First-principles data

Task: estimate the LDA result for SnPb3 in Pm-3m.
Answer: density of states within about 0.4 eV of the Fermi level 0.474 states/eV per atom, shear modulus (Hill average) 12.91 GPa, Young's modulus (Hill average) 35.89 GPa, Poisson's ratio (Hill average) 0.390 and longitudinal speed of sound in a polycrystal 2.564 km/s

Q: What does BLYP give for CrMo2Ir6Zn3 in Cmmm?
A: The density of states within about 0.4 eV of the Fermi level is 0.595 states/eV per atom.

Q: What does LDA give for Y6P3TeS2 in C2/m?
A: The density of states within about 0.4 eV of the Fermi level is 0.317 states/eV per atom.

Task: estimate the MS1 result for Ta3Nb5Pt2 in Amm2.
Answer: density of states within about 0.4 eV of the Fermi level 0.990 states/eV per atom and energy of mixing from Ta4Pt and Nb4Pt in the Fmmm structure -0.688 meV/atom

Q: What does HSE06 give for Ir3Ge in I4/mcm?
A: The density of states within about 0.4 eV of the Fermi level is 0.407 states/eV per atom, the shear modulus (Hill average) is 138.4 GPa, the Young's modulus (Hill average) is 363.2 GPa, the elastic constant C11 is 502.2 GPa, the elastic constant C12 is 228.5 GPa and the elastic constant C13 is 226.7 GPa.

Q: What does HSE06 give for In6GaNAs6 in R3m?
A: The density of states within about 0.4 eV of the Fermi level is 0.062 states/eV per atom.

Task: estimate the PBEsol+SOC result for LaPtIn3 in Fmm2.
Answer: density of states within about 0.4 eV of the Fermi level 0.489 states/eV per atom

Q: What does r²SCAN give for Ag3In3TeSe5 in Cm?
A: The density of states within about 0.4 eV of the Fermi level is 0.285 states/eV per atom, the highest zone-centre vibration of the computed cell is 171.7 cm⁻¹ and the energy of mixing from AgInSe2 and AgInTe2 in the R-3m structure is 7.479 meV/atom.

Q: What does MS-PBEl give for Y4Hf3ZrP4 in C2/m?
A: The density of states within about 0.4 eV of the Fermi level is 0.805 states/eV per atom.

Task: estimate the HSE06 result for Ti3Ta6Mo2W in Immm.
Answer: density of states within about 0.4 eV of the Fermi level 0.866 states/eV per atom and energy of mixing from TiTa2Mo and TiTa2W in the Immm structure 0.423 meV/atom

Q: What does PBEsol give for AlB2-type VB2?
A: The density of states within about 0.4 eV of the Fermi level is 0.387 states/eV per atom.

Q: What does vdW-DF3-opt1 give for TiPdSi in P-6m2 (in the ScPdSi lattice)?
A: The density of states within about 0.4 eV of the Fermi level is 0.720 states/eV per atom.

Task: estimate the TM result for TiW2N3 in P6_3mc (in the TiNb2N3 lattice).
Answer: density of states within about 0.4 eV of the Fermi level 0.521 states/eV per atom

Task: estimate the revTPSS result for Cr6PdPtN2 in Fm-3m.
Answer: density of states within about 0.4 eV of the Fermi level 1.260 states/eV per atom

Q: What does HSE06 give for CaPt5Bi6 in R32?
A: The density of states within about 0.4 eV of the Fermi level is 0.343 states/eV per atom and the highest zone-centre vibration of the computed cell is 151.2 cm⁻¹.

Task: estimate the LAK result for ZrTiAl2 in P4/mmm.
Answer: density of states within about 0.4 eV of the Fermi level 0.722 states/eV per atom

Task: estimate the WC result for Pt5Sn in P-1.
Answer: density of states within about 0.4 eV of the Fermi level 0.807 states/eV per atom

Task: estimate the MS-PBEl result for Ba4Ag3AuSb4 in C2.
Answer: density of states within about 0.4 eV of the Fermi level 0.167 states/eV per atom

Q: What does PBEsol give for HfZrTi4 in Immm?
A: The density of states within about 0.4 eV of the Fermi level is 1.071 states/eV per atom.

Q: What does rSCAN give for HfMoZrCN2 in Cmcm?
A: The density of states within about 0.4 eV of the Fermi level is 0.532 states/eV per atom.

Task: estimate the r²SCAN result for Co2Ni2Ga3Hg in Fmmm.
Answer: density of states within about 0.4 eV of the Fermi level 0.454 states/eV per atom, spin polarisation near the Fermi level -15.44 %, highest zone-centre vibration of the computed cell 278.0 cm⁻¹, largest spin moment on one atom 1.295 μB and energy of mixing from CoNiGa2 and CoNiHg2 in the P4/mmm structure 90.34 meV/atom

Q: What does LDA give for L11 CuNi (remark: doubtful)?
A: The density of states within about 0.4 eV of the Fermi level is 1.178 states/eV per atom, the spin polarisation near the Fermi level is -7.32 % and the largest spin moment on one atom is 0.085 μB.

Task: estimate the r²SCAN result for ScGe in P2_1/m.
Answer: density of states within about 0.4 eV of the Fermi level 0.473 states/eV per atom

Task: estimate the HSE06 result for K2AuBr2Cl2 in Cmmm (remark: doubtful: a missing or small moment may come from starting with too little spin, or none).
Answer: density of states within about 0.4 eV of the Fermi level 0.316 states/eV per atom

Task: estimate the r²SCAN result for La2CoNi5Cu4 in Cmmm (remark: doubtful: the average over energy may be far from the value at the Fermi level itself, and can even change the other way).
Answer: density of states within about 0.4 eV of the Fermi level 0.589 states/eV per atom

Q: What does LDA give for Ti8Mo2NiPd in I4/mmm?
A: The density of states within about 0.4 eV of the Fermi level is 1.348 states/eV per atom.

Task: estimate the BEEF-vdW result for Au3Ga3SSe5 in Cm.
Answer: density of states within about 0.4 eV of the Fermi level 0.297 states/eV per atom

Task: estimate the optB88-vdW result for ScNbSi in P4/nmm.
Answer: density of states within about 0.4 eV of the Fermi level 0.798 states/eV per atom

Q: What does SOGGA11 give for Zr2Ta2AgAu in P4mm?
A: The density of states within about 0.4 eV of the Fermi level is 0.857 states/eV per atom and the energy of mixing from ZrTaAg and ZrTaAu in the P4/nmm structure is 0.118 meV/atom.

Task: estimate the vdW-DF3-opt2 result for LaRh2NiB in P4/mmm.
Answer: density of states within about 0.4 eV of the Fermi level 0.245 states/eV per atom

Task: estimate the HSE06 result for Lu4PdPt3P4 in Fmm2.
Answer: density of states within about 0.4 eV of the Fermi level 0.286 states/eV per atom and energy of mixing from LuPtP and LuPdP in the P-6m2 structure 0.601 meV/atom

Q: What does AM05 give for Cu9Sn2Rh in Immm?
A: The density of states within about 0.4 eV of the Fermi level is 0.427 states/eV per atom and the energy of mixing from Cu3Sn and Cu3Rh in the I4/mmm structure is -10.20 meV/atom.